Simulation summary

* magnesium monoxide (MgO) (space group Fm-3m), substitutional technetium impurity at the magnesium site (Tc_{Mg}), total spin moment of 1 μB in the 0 charge state and 0 μB in the -1 charge state: r²SCAN (remark: the carrier changes its orbital on the way; such barriers missed their lab check, and real ones can be far lower) classical barrier for electron capture at charge state 0 (configuration-coordinate diagram) 0.00 eV, Marcus activation energy for electron capture by the defect in charge state 0 0.00 eV, hole capture barrier from Marcus theory (initial charge state -1) 2.40 eV
* pristine copper (111) surface, one impact of a neutral 50 eV Ar atom, incident angle 30° (0° = normal), undeflected path 0.44 Å from one Cu and 1.77 Å from a second, both in the topmost layer, sample at 0 K, frame with the highest force on the projectile: PBEsol on r2SCAN geometries (remark: not checked against measurements; one trajectory, not a mean) potential energy referenced to the undisturbed surface and a distant projectile 26.79 eV
* GaN(10-10) fully covered with Ga–NH2 and N–H groups (one adsorbate per top-layer Ga or N), band of the symmetric N-H stretch of weakly hydrogen-bonded NH2 bonded to Ga and Hf (one mode per cell) at the reacting site after the step N-H* + HfCl4 → N-HfCl3* + HCl, 1.0 nm² supercell: GGA-PBEsol (remark: the product may have lower forms) mean internuclear distance r of the bonds taking part in the stretch 1.031 Å
* gaseous W(NtBu)2(NMe2), name: bis(tert-butylimido)(dimethylamido)tungsten: G0W0@ωB97X-D3(BJ)//ωB97X-D3(BJ) (remark: not checked against measurements) BE of occupied level 1 (levels counted from the highest, degeneracies grouped) 7.3 eV, BE of occupied level 2 (levels counted from the highest, degeneracies grouped) 8.6 eV, BE of occupied level 3 (levels counted from the highest, degeneracies grouped) 8.7 eV, BE of occupied level 4 (levels counted from the highest, degeneracies grouped) 9.6 eV, BE of occupied level 5 (levels counted from the highest, degeneracies grouped) 9.8 eV, BE of occupied level 6 (levels counted from the highest, degeneracies grouped) 11.8 eV
* Mg substituting for Al at the Σ11 (113)[1-10] symmetric tilt grain boundary in L12 Al3Sc, one solute atom per 1.11 nm²: RPBE (remark: not checked against measurements) change in ideal work of separation per segregant atom, Rice-Wang thermodynamic model, segregant remaining at its as-fractured site (negative if embrittling) 0.33 eV
* α-cristobalite SiO2(101) slab terminated with Cl at an areal density of 4.9 nm⁻², etch step (*O)3SiCl + HF(g) + H2O(g) → (*O)2SiClF + *OH + H2O(g) (HF breaking the Si-O back bond, with H2O as the proton's relay), 1.63 nm² supercell: HSE06-D3(BJ)//r2SCAN+rVV10 with a CCSD(T) cluster correction (remark: r2SCAN+rVV10 missed its lab check on barriers) ΔE‡ relative to the adsorbed reactants 1.01 eV, ΔE‡ measured from the separated reactants 0.36 eV
* NH2/NH-terminated β-Si3N4(0001) (6.0 and 6.0 nm⁻², respectively), reaction N-H* + GeMe4 → N-GeMe3* + CH4 (first ligand exchange), 1.50 nm² surface cell: HSE06-D3(BJ)//r2SCAN+rVV10 with a ωB97M-V cluster correction (remark: r2SCAN+rVV10 missed its lab check on barriers) barrier height ΔE‡ referenced to the adsorbed reactant state 2.58 eV, E(TS) − E(separated reactants) 2.10 eV, reverse energy barrier from the product state before desorption 2.95 eV, overall activation energy (maximum energy increase from any state to any later state, including desorption) 2.58 eV
* 4H-carborundum (space group P6_3mc), pair made of a substitutional magnesium impurity at the silicon site and a substitutional boron impurity at the carbon site (Mg_{Si}–B_{C}), minimum-energy configuration at every charge state: HSE (remark: not checked against measurements) lowest principal elastic dipole moment at charge -1 and E_F = E_v (positive sign: defect expands the lattice) 6.0 eV, second-largest principal value of the elastic dipole tensor P_ij at q = -1 with the Fermi level at the valence band edge (positive sign for expansion) 19.5 eV, maximum eigenvalue of the elastic dipole tensor P_ij for q = -1 and E_F = E_VBM (positive = expansive) 24.5 eV
* amorphous In-Ga-Zn oxide (In:Ga:Zn = 2:1:1), Ga atom (bonded to 4 O; 2.80 Å from the defect) at interstitial H (charge +1; as a hydroxyl; nearest metals Ga at 2.4 Å, Ga at 2.6 Å, Ga at 2.8 Å, In at 3.1 Å and Zn at 3.1 Å): LAK on r2SCAN geometries (remark: such values missed their lab check; a learned potential made the glass) ⁷¹Ga C_Q 20.6 MHz
* gaseous As(SiH3), name: (silyl)arsenic: binary-encounter-Bethe (BEB) theory on G0W0 levels//ωB97X-D3(BJ) (remark: this method missed its lab check) total electron-impact ionization cross section at the peak 9.25 Å²
* amorphous In-Ga-Zn-O (In:Ga:Zn = 3:1:1), O atom (bonded to 3 In and 1 Ga; 2.60 Å from the defect) at an O vacancy with one H 2.8 Å away (charge -1; as H on metal; the missing O was bonded to 3 In and 1 Ga; the metals nearest to the vacant site are Ga at 1.4 Å, In at 2.0 Å, In at 2.5 Å, In at 3.6 Å and Ga at 3.9 Å): HSE06 on r2SCAN geometries (remark: such values missed their lab check; a learned potential made the glass; metals trap two of the electrons, and in HSE06 such forms are almost never as stable as charge +1) ¹⁷O quadrupolar coupling constant C_Q -2.97 MHz
* In/1T-SnS2 monolayer (single adatom), before reaction with the surface: r2SCAN+rVV10 (remark: this method missed its lab check) atomic binding energy to the surface, referenced to the atom in vacuum (positive if bound) 2.37 eV
* corundum (aluminum(III) oxide), pair made of a substitutional zirconium impurity at the aluminum site and a substitutional lanthanum impurity at the aluminum site (Zr_{Al}–La_{Al}), charge 0, spin 1/2, about C3 symmetry, nucleus: La with 9 O at 2.15 to 2.95 Å, part of the defect, 3.04 Å from the atom with the most spin: HSE (remark: hardly checked against measurements for such a metal; the isotropic part lacks core polarization) A_iso(¹³⁹La) 2.65 MHz, anisotropic ¹³⁹La hyperfine coupling constant b (A∥ = a + 2b) 3.85 MHz
* a single Hf adatom at an A step (with a square microfacet) of Ru(0001): transition-state theory on r2SCAN+rVV10 with PBEsol's prefactor (remark: this method missed its lab check on barriers; the slab's magnetism may be an artefact) k_hop,down per path (T = 25 °C) 0.027 s⁻¹, k_hop,down per path (T = 100 °C) 16 s⁻¹, k_hop,down per path (T = 250 °C) 23000 s⁻¹, k_hop,down per path (T = 400 °C) 1.3e+06 s⁻¹
* gas-phase dissociative electron attachment e⁻ + FeCpEt(CO)2 → FeEt(CO)2 + Cp⁻: PBE0-D3(BJ)//ωB97X-D3(BJ) (remark: not checked against measurements) thermodynamic energy threshold E_thr at 0 K 1.29 eV
* TiTaN2 (space group I4_1/amd), vacancy-mediated silicon diffusion, ordered compound, not a random alloy, X_N–V_N pair (X = migrating atom): optB86b-vdW on r2SCAN geometries (remark: the same calculation in r2SCAN missed its lab check) activation energy for diffusion with a frozen-in vacancy concentration 2.04 eV
* SiH3CH3* → SiH2CH3* + H* step on Si-terminated NiSi2(111) at a CO precoverage of 7.8 nm⁻², 1.15 nm² surface supercell: harmonic transition-state theory on RPBE//rev-vdW-DF2 (remark: an adsorbed state may be short-lived; the layer has a lower arrangement that the search missed; the surface itself rearranges; the layer is metastable; the reactant is unbound in this method, so this means little) log₁₀ of the forward rate constant k_f (s⁻¹) at 200 °C 3.5, log₁₀ of the forward rate constant k_f (s⁻¹) at 300 °C 4.9, log₁₀ of the forward rate constant k_f (s⁻¹) at 400 °C 5.8
* ferroelectric Pca2_1 Hf0.5Zr0.5O2(001) film sandwiched between Ti-terminated TiN(111) electrodes under short-circuit conditions, single-domain ordered alloy with 8 cation layers, abrupt contacts to rock-salt TiN strained to the film's lattice, zero of polarization at cubic fluorite, polarized toward the top contact, where 1/2 N is added per outermost cation: LDA on r2SCAN+rVV10 geometries (remark: not checked against measurements; a band edge is near the Fermi level in r2SCAN+rVV10, so carriers may spill into the film) out-of-plane electric field in the film (negative when opposite to the polarization) -2.5 MV/cm
* isolated Ag_ad on Pt(111) (biaxial tension, ε = 1.5%): r2SCAN+rVV10 (remark: this method missed its lab check on metal adatoms; the slab's magnetism may be an artefact) adatom binding energy relative to the free atom (negative = bound) -3.085 eV
* amorphous In-Ga-O with In:Ga = 1:1, Ga atom (with a share of the trapped electrons; neighbours O at 1.90, 1.92 and 1.92 Å; nearest metal Ga at 3.08 Å; 1.56 Å from the defect) at an O vacancy with one H 2.6 Å away (charge -1; as H on metal; the missing O was bonded to 2 In and 1 Ga; the metals nearest to the vacant site are Ga at 1.6 Å, In at 1.9 Å, In at 2.0 Å, Ga at 3.6 Å and In at 3.7 Å): HSE06 on r2SCAN geometries (remark: such values missed their lab check; a learned potential made the glass; metals trap two of the electrons, and in HSE06 such forms are almost never as stable as charge +1) ⁷¹Ga C_Q -13.4 MHz, quadrupolar asymmetry parameter η_Q 0.75
* gas-phase dissociative electron attachment e⁻ + NiMe2(tmeda) → NiMe2⁻ + tmeda, tmeda: tetramethylethylenediamine: PBE0-D3(BJ)//ωB97X-D3(BJ) (remark: not checked against measurements) thermodynamic energy threshold E_thr at 0 K 0.17 eV
* OH/Si(111) at 1 ML coverage (one OH atop each surface Si), band of the Si-O stretch of OH bonded to Si (mixed with the motion of the slab's own bonds; the lower in wavenumber of 2 such; 7 modes per cell) at the reacting site before the step O-H* + HfCl4 → O-HfCl3* + HCl, 1.2 nm² supercell: r2SCAN+rVV10 (remark: an idealized termination) mean internuclear distance r of the bonds taking part in the stretch 1.672 Å, Cartesian interatomic force constant along the bond 22.7 eV/Å²
* amorphous Ga-Zn-O with Ga:Zn = 1:1, Ga atom (bonded to 4 O; 2.98 Å from the defect) at an O vacancy (charge +2; the missing O was bonded to 2 Ga and 1 Zn; nearest metals Ga at 3.0 Å, Zn at 3.0 Å, Ga at 3.0 Å, Ga at 3.0 Å and Ga at 3.7 Å): r²SCAN (remark: such values missed their lab check; a learned potential made the glass; includes a lasting rearrangement of the glass) ⁷¹Ga C_Q 15.9 MHz, quadrupolar asymmetry parameter η_Q 0.38
* vanadium(III) nitride (VN) (space group Fm-3m), cleavage fracture on (110) planes, vanadium and nitrogen in the top layer of each fracture surface, split between planes spaced 1.45 Å apart: PBEsol on rescaled r2SCAN geometries (remark: not checked against measurements; a lower magnetic state may have been missed; may be of another magnetic state; in r2SCAN the structure is unstable, or nearly so, even before it's strained; may depend on the slab's thickness) relaxed work of separation W_sep in the 1×1 surface cell (both surfaces combined) 4.45 J/m2